First-principles data

[r²SCAN, for the best-conducting or the mean polarisation] CsCl-type YMg (remark: above a zero of ε1 at 1.05 eV that is too damped to count): lowest plasmon resonance energy (max-conductivity or avg. polarization) = 4.45 eV
[r²SCAN] intermetallic Ba₆Rh₂Au (space group P-31m): density ρ = 5.20 g cm⁻³, E_compound − E_competing phases = 13 meV atom⁻¹, cohesive energy Ec = 3.29 eV atom⁻¹, DOS(EF) = 0.71 per eV per atom
[HSE] lithium magnesium chloride Li₂MgCl₄ (space group Imma): formation enthalpy = -2.0 eV atom⁻¹
[r²SCAN+rVV10] promethium mercury telluride PmHg₂Te (space group Cmcm), (131)-oriented surface: γ_surf = 0.7 J/m2